First-principles data

MnCo₄Ni₄ (100) surface (space group I4/mmm, no. 139), 3.7 Å film by r²SCAN -> work function 4.3 eV
La2AsSe (space group I41/amd) by r²SCAN -> lattice constant a 6.147 Å, lattice constant c 12.33 Å
V₃W₃Cr₂ (010) surface (space group Immm, no. 71), 10.7 Å film by r²SCAN -> density of states within about 0.2 eV of the Fermi level 0.759 states/eV per atom
Bi₂AsS₂ (010) surface (space group C2/m, no. 12), 8.1 Å film by HISS -> electron affinity 5.3 eV
Hg₂ZnSTe₂ (space group Cm, no. 8), substitutional Sb impurity at the Te site (site 2 of 4), 1 in 12 by LDA (remark: doubtful: it includes the strain energy of another functional's geometry) -> substitution energy 0.8 eV
WOF₃ (space group Cmcm, no. 63), 2D sheet, 1 layer by r²SCAN+rVV10 -> computed band gap 0.0 eV
Sr₂Cu₂HfSe₅ (010) surface (space group C2/m, no. 12), 6.0 Å film by rev-vdW-DF2 -> work function 4.3 eV
Hf₄IrZn₃ (space group Pmmm, no. 47), neutral Ir antisite on the Hf site (next to 8 Zn), 32-atom cell, from the pure elements by HSE06 (remark: doubtful: it includes the strain energy of another functional's geometry) -> defect formation energy 0.6 eV
UPt₂Si₂ (space group Fmmm, no. 69), substitutional Lu impurity at the U site, 1 in 6 by r²SCAN (remark: doubtful: it relaxed to a cell whose proportions differ from the given one's by over 8%) -> computed gap between filled and empty levels 0.000 eV
Sc₂S (space group P6₃/mmc, no. 194) by r²SCAN -> computed band gap 0.0 eV
ordered Ge₀.₁₂₅Si₀.₈₇₅ (space group C2/m, no. 12), substitutional P impurity at the Ge site, 1 in 6 by HSE06 (remark: doubtful: the cells may differ in a second way, such as a distortion that only some of them made, so their differences needn't come from the stated change) -> computed widest gap near the Fermi level 0.901 eV
Sr₃NbAl₂O₉ (space group P-3m1, no. 164), neutral vacancy on the Sr sublattice (site 2 of 2), 45-atom cell, from the pure elements by PET-OMat-S (machine-learned potential) -> defect formation energy 8.4 eV
CsNbP₂O₈ (space group C2/m, no. 12), neutral interstitial Cu atom, 36-atom cell by PBEsol+U (remark: doubtful) -> net spin moment of the cell 0.005 μB, largest spin moment on one atom 0.005 μB
BaSrPtO₃ (space group C2/m, no. 12), substitutional Cl impurity at the O site (site 2 of 3), 1 in 18 by r²SCAN+D3(BJ)-ATM -> substitution energy 1.7 eV
Ca₂ScAgTe₄ (space group P2/m, no. 10) by WC (remark: doubtful: it includes the strain energy of another functional's geometry) -> energy of formation -1.1 eV/atom
BaRh₂Sn (10-10) surface (space group P6₃/mmc, no. 194), 3.9 Å film by r²SCAN+SOC -> work function 2.7 eV
CaMgF₄, (001) thin film, about 8 Å thick (on the ordered crystal's own axes) by GGA-PBEsol -> lattice constant a 6.428 Å, lattice constant b 6.428 Å, mean distance to the nearest neighbour 2.020 Å, height between the outermost atoms 6.950 Å
Rb₂NaLaF₆ (100) surface (space group I4/m, no. 87), 9.5 Å film by HSE06 -> ionization energy 7.8 eV
Nb₃Au₂ (space group I4/mmm, no. 139), substitutional Ag impurity at the Au site, 1 in 10 by r²SCAN -> substitution energy 0.7 eV
LaPdSb₂ (space group P4/nmm, no. 129) by PET-OMAD-S (machine-learned potential) -> volume 25 Å³/atom
SrRh₂O₆ (11-20) surface (space group P-31m, no. 162), 10.4 Å film by r²SCAN+D3(BJ)-ATM (remark: doubtful: the gap is so narrow that the bands may be crossed or inverted) -> computed band gap 0.1 eV
Fe3Pt2Ni3 (space group Pmmm), neutral Ni vacancy (next to 4 Fe, 4 Ni and 4 Pt), 32-atom cell, from the pure elements by GGA-PBEsol -> defect formation energy 1.7 eV
Mn₂ZnC (space group R-3m, no. 166), substitutional P impurity at the C site, 1 in 7 by HSE06 (remark: doubtful) -> net spin moment of the cell 43.41 μB
BaWN₃ (space group P1, no. 1), substitutional O impurity at the N site (site 5 of 6), 1 in 18 by HSE06 -> computed widest gap near the Fermi level 1.349 eV, computed gap between filled and empty levels 1.349 eV, net spin moment of the cell 1 μB, largest spin moment on one atom 0.246 μB
CdIn₂S₂Se₂ (space group C2, no. 5), neutral vacancy on the In sublattice (site 1 of 2), 35-atom cell by r²SCANh -> computed widest gap near the Fermi level 0.551 eV, computed gap between filled and empty levels 0.000 eV, net spin moment of the cell 1 μB, largest spin moment on one atom 0.191 μB; vs experiment: undoped CdIn2S2Se2 (phase not stated): band gap = 1.95 eV (298 K)
K2CdSiTe4 (space group I-42m), (100) surface, 8.5 Å film by EV93 -> electron affinity 3.2 eV
RuPtNi2Al2 (space group P4mm) by PET-OMat-S (machine-learned potential) (remark: without LO-TO splitting) -> top optical phonon 336 cm-1
K2TlAsCl6 (space group R3) by LDA -> computed widest gap near the Fermi level 2.110 eV, computed gap between filled and empty levels 2.110 eV
TiNbF₆ (space group Fm-3m, no. 225), neutral Ti antisite on the Nb site, 32-atom cell, from the pure elements by GGA-PBEsol -> defect formation energy -2.7 eV
Co₂Al₂Ge (space group P-3m1, no. 164), neutral interstitial Co, 30-atom cell by LDA -> density of states within about 0.4 eV of the Fermi level 0.538 states/eV per atom
PdCu5 (space group Cmmm) by r²SCAN -> energy of formation -0.1 eV/atom
ordered Hf₀.₅Ti₀.₅Ni (010) surface (space group P2₁/m, no. 11), 9.9 Å film by LDA (remark: doubtful: it includes the strain energy of another functional's geometry) -> surface energy 2.4 J/m2